[r2SCAN] Hf3ZrMn2 (space group P4/mmm): net magnetic moment = 0.0 μB/atom
[r²SCAN+rVV10] ZnInGaTe4 (space group I-4): nearest neighbours (Ga–Te) = 2.63 Å, nearest neighbours (Zn–Te) = 2.65 Å, nearest neighbours (In–Te) = 2.80 Å